DFT results

compound, space group, theory, r²SCAN bandgap including SOC [eV]
BaGaF5, C2/c, r²SCAN with spin–orbit coupling, 6.80